## NbTa3CN3 (P3m1)
r2SCAN results
resistivity from phonons at 300 K (in the basal plane): 16.58 μΩ cm
resistivity from phonons at 300 K (along c): 177.9 μΩ cm
electron-phonon coupling constant λ: 0.258
electrons' mean free path at 300 K: 7.910 nm

## strontium lithium aluminum silicide (Sr2Li3Al4Si) (P-4m2, tetragonal)
r2SCAN results
resistivity from phonons at 300 K (in the basal plane): 35.56 μΩ cm
resistivity from phonons at 300 K (along c): 153.1 μΩ cm
electron-phonon coupling constant λ: 0.694
electrons' mean free path at 300 K: 3.878 nm

## Ti-Ta-W compound TiTa2W5 (I4/mmm, tetragonal)
r2SCAN results
resistivity from phonons at 300 K (in the basal plane): 9.698 μΩ cm
resistivity from phonons at 300 K (along c): 9.316 μΩ cm
electron-phonon coupling constant λ: 0.474
electrons' mean free path at 300 K: 8.115 nm

## Ti2Cu2Si2AsP (P4mm)
r2SCAN results
resistivity from phonons at 300 K (in the basal plane): 19.23 μΩ cm
resistivity from phonons at 300 K (along c): 50.57 μΩ cm
electron-phonon coupling constant λ: 0.224
electrons' mean free path at 300 K: 11.10 nm

## L11 PdPt
PBEsol results
resistivity from phonons at 300 K (in the basal plane): 8.173 μΩ cm
resistivity from phonons at 300 K (along c): 8.850 μΩ cm
electron-phonon coupling constant λ: 0.391
electrons' mean free path at 300 K: 6.921 nm

## Mg-Sr-Au-Zn compound MgSrAu2Zn2 (P-3m1, trigonal)
r2SCAN results
resistivity from phonons at 300 K (in the basal plane): 8.510 μΩ cm
electron-phonon coupling constant λ: 0.380
electrons' mean free path at 300 K: 11.21 nm

## tantalum disilicide (P4/nmm, tetragonal), fixed TaGe2 cell
r2SCAN results
resistivity from phonons at 300 K (in the basal plane): 38.14 μΩ cm
resistivity from phonons at 300 K (along c): 68.70 μΩ cm
electron-phonon coupling constant λ: 0.784
electrons' mean free path at 300 K: 3.860 nm
measured: unstrained TaSi2 (CrSi2 type, P6222): resistivity 40.1 μΩ cm (single crystal, in the basal plane, 298 K), resistivity 20.2 μΩ cm (single crystal, along c, 298 K)

## hafnium tantalum titanium nitride (HfTa2Ti3N6) (P-6m2, hexagonal)
PBEsol results
resistivity from phonons at 300 K (in the basal plane): 73.40 μΩ cm
electron-phonon coupling constant λ: 0.461
electrons' mean free path at 300 K: 4.019 nm